AM05 predicts that AlGaV2O8 (Cm) has an energy relative to the composition-weighted average of AlVO4 and GaVO4 in their C2/m forms of 5.034 meV/atom.